DFT results

r2SCAN+rVV10 predicts that a lone V ad-atom on Ru(0001) has a shortest interatomic distance to Ru at the equilibrium adsorption site (lowest in energy) of 2.27 Å, a perpendicular height over the clean surface's highest atom, in the most favorable site of 1.65 Å, a Bader charge at the lowest-energy site of 0.85 e and an absolute value of the Hirshfeld-projected spin moment on the adatom, most stable site of 0.00 Bohr magnetons.